formula; symmetry; system; functional; remark; result; experimental value
In4NAs3; #156; at 3 GPa; MACE-MPA-0 (machine-learned potential); without LO-TO splitting; highest-frequency Γ mode without LO–TO splitting 517 1/cm; -
Li2RuZnC6N6; #225; -; MACE-MPA-0 (machine-learned potential); -; average volume per atom 18 A^3/atom; -
LaAg2Al3; #191; -; r2SCAN meta-GGA; -; average volume per atom 20 A^3/atom; -
LaEuPo2; #123; +0.75% shear strain between [001] and [100]; DFT (PBEsol); without LO-TO splitting; highest-frequency Γ mode without LO–TO splitting 132 1/cm; -
Hf2SnN; #166; -; DFT (PBEsol); -; average volume per atom 16 A^3/atom; -
YMnFeGe2; #119; -; HSE06 hybrid DFT; -; net magnetization 1.4 μ_B/atom; -
aluminum monotelluride; #225; -0.75% uniaxial strain along [001]; PET-OMAD-S (machine-learned potential); -; "strain-induced change in total energy 0.350 meV/atom; uniaxial stress (tension positive) -0.684 GPa"; -
H3OI; R3m; -; SCAN+rVV10; doubtful: it relaxed to a cell whose proportions differ from the given one's by over 8%; computed energy band gap 4.3 eV; -
Al2PSb; #26; +1% biaxial strain in the (001) plane, other dimensions held; DFT-LDA; -; computed minimum direct band gap 0.771 eV; -
CoNi2AgAl4; #123; -; SevenNet-0 (machine-learned potential); -; bulk modulus B_0 142 GPa; -
LuCu2; #227; -; r2SCAN meta-GGA; doubtful: the k-mesh, or the interpolation on it, may be too coarse; "λ_ep 0.652; mean free path l_e of conduction electrons at 300 K 3.400 nm"; -
RbBe2F5; #5; +2.25% shear strain between [001] and [010]; DFT (PBEsol); -; "minimum optical phonon frequency ω_min at the Γ point (imaginary modes negative) 46.04 1/cm; relative permittivity ε_r (electronic contribution, averaged over directions) 1.883; mean long-wavelength refractive index 1.372"; unstrained RbBe2F5 (phase not stated): refractive index 1.332 (mean index)